compound & symmetry & case & functional & remark & result \\
\hline
InAl7N5AsP2 & Pm & -1% [010] uniaxial strain & PET-OMAD-S (machine-learned potential) & - & atomic volume 14.4 Å³/atom \\
Sc4AlGaN2 & P-6m2 & - & optB86b-vdW & - & atomic volume 15.8 Å³/atom \\
GdScO3 (gadolinium scandium oxide) & Pnma & uniaxial [001] strain of -3%, laterally clamped & PBEsol & - & magnetization M 1.40 μ_B/atom \\
FeCo2PtB2 & Fmm2 & - & r²SCAN & - & electronic density of states near the Fermi level (within about 0.4 eV) 0.482 states/eV per atom; spin polarization ratio near the Fermi energy -50.92 %; highest Γ-point phonon frequency of the simulation cell 566.5 cm⁻¹; maximum atom-resolved spin moment 2.624 μ_B \\
Ta10PdPt & C2/m & - & r²SCAN & - & average distance from Pd to its 14 nearest neighbors 3.010 angstrom; average distance from Pt to its 14 nearest neighbors 3.011 angstrom \\
intermetallic VPd2Cd & Cmmm & - & HSE06 & - & electronic density of states near the Fermi level (within about 0.4 eV) 0.515 states/eV per atom \\
intermetallic MgYPdAu & F-43m & - & PBEsol & - & formation energy -0.77 eV per atom \\
AlGa3O4 (aluminum gallium oxide) & C2 & - & LDA & doubtful: it includes the strain energy of another functional's geometry & formation energy referenced to the Immm phases of GaO and AlO -24.99 meV atom⁻¹ \\
intermetallic W2RuCu & Cmmm & - & PET-OMAD-S (machine-learned potential) & - & wavenumber of the lowest-lying optical phonon at the Brillouin zone centre (negative if imaginary) 40.77 cm⁻¹ \\
HfTiSe2Te2 & P3m1 & - & rev-vdW-DF2 & - & formation energy -1.02 eV per atom \\
CsKGa2S4 (cesium potassium gallium sulfide) & I422 & - & r²SCAN & - & average high-frequency dielectric constant 4.203; n_avg (long-wavelength limit, mean over directions) 2.050; optical anisotropy Δn (n_e − n_o) 0.242 \\
Tl2Pb2S3 (thallium lead sulfide) & C2/m & +2% (001) biaxial strain, out-of-plane dimension fixed & vdW-DF-cx & - & energy difference ΔE with respect to the unstrained lattice 6.120 meV atom⁻¹; ⟨σ_∥⟩ (tension positive) 1.639 GPa \\
CdBeSSe & Pmn21 & - & r²SCAN & - & wavenumber of the lowest-lying optical phonon at the Brillouin zone centre (negative if imaginary) 46.47 cm⁻¹; average high-frequency dielectric constant 5.625; n_avg (long-wavelength limit, mean over directions) 2.372 \\
RbLi2SbBr6 & R-3 & (0001)-plane biaxial strain: +0.8% & HSE06 & - & ε_zz (z normal to the (0001) plane) -0.529 % \\
Mg5S4Te & I-4m2 & (001)-plane biaxial strain: +2.25% & HSE06 & - & a 4.229 angstrom; lattice parameter c 27.76 angstrom; theoretical density 2.525 g/cm3; average nearest-neighbor distance ⟨d_NN⟩ 2.507 angstrom; min. Te–1NN distance 2.742 angstrom; longest Te bond length in the first coordination shell 2.742 angstrom \\
Au5Ag & P2/m & - & r²SCAN+D3(BJ) & - & electronic density of states near the Fermi level (within about 0.4 eV) 0.272 states/eV per atom \\